First-principles data

Nb2Co4AlGa (P4/mmm), P4/mmm order with 33% unlike pairs
functional: PBEsol+DMFT
calculated bandgap: 0.0 eV